Calculated properties

[PBE+D3(BJ)] Al4TeSeS2 (space group P3m1): formation enthalpy = -0.6 eV atom⁻¹
[r2SCAN+D3(BJ)] NbWS2Se2 (space group P3m1): formation enthalpy = -0.9 eV atom⁻¹
[GGA-PBEsol] In2GaN3 (space group P3m1): formation enthalpy = -0.1 eV atom⁻¹
[GGA-PBE] WRuN2 (space group P3m1): formation enthalpy = 0.2 eV atom⁻¹
[SCAN] K3NaAu8 (space group P3m1) (remark: doubtful: it includes the strain energy of another functional's geometry): formation enthalpy = -0.4 eV atom⁻¹
[r²SCAN] HfSnO4 (space group P-4m2) (remark: doubtful: it includes the strain energy of another functional's geometry): formation enthalpy = -2.8 eV atom⁻¹
[PBE+U] GdMnP (space group P-62m): formation enthalpy = -0.8 eV atom⁻¹
[GGA-PBEsol] Ba2BiTaO6 (space group P4/mmm): formation enthalpy = -2.5 eV atom⁻¹
[r2SCAN+D3(BJ)] HgI (space group F-43m): formation enthalpy = -0.1 eV atom⁻¹ [lab value: Hg2I2 (I4/mmm): formation enthalpy = -120.9 kJ/mol (298 K)]
[GGA-PBEsol] HfMoN2 (space group P-6m2): formation enthalpy = -1.0 eV atom⁻¹
[DFT-LDA] TiZrC2 (space group P4/mmm): formation enthalpy = -0.9 eV atom⁻¹
[GGA-PBEsol] Sb4O5S5 (space group P-1): formation enthalpy = -0.4 eV atom⁻¹
[GGA-PBE] W2Nb2STe7 (space group Cm) (remark: doubtful: it includes the strain energy of another functional's geometry): formation enthalpy = -0.3 eV atom⁻¹
[MACE-MPA-0 (machine-learned potential)] Sc12MnCoTe4 (space group P-62m): formation enthalpy = -0.7 eV atom⁻¹
[PBE+D3(BJ)] Hf2S3Se (space group P3m1): formation enthalpy = -1.4 eV atom⁻¹
[GGA-PBEsol] ZnHgAsBr (space group R3m): formation enthalpy = -0.3 eV atom⁻¹